Calculated properties

Compound	System	Method	Remark	Result
Al(N(CH$_{3}$)$_{3}$)(ads) → Al(ads) + N(CH$_{3}$)$_{3}$(ads) on Ni(111)	-	harmonic transition-state theory on rev-vdW-DF2	this method missed its lab check on barriers	log10 of the forward rate coefficient in s⁻¹ at 200 °C 3.7; log10 of the forward rate coefficient in s⁻¹ at 300 °C 5.4; log10 of the forward rate coefficient in s⁻¹ at 400 °C 6.6; log10 k$_{b}$ (s⁻¹ per site, unit coverages) at 300 °C 8.4
non-crystalline In-Zn oxide of metal composition In:Zn = 1:2	Zn atom (bonded to 4 O at 1.92 to 2.09 Å), quenched structure 2, no defects	r2SCAN with semicore states	such values missed their lab check; a learned potential made the glass	QCC C_Q for Zn-67 21.8 MHz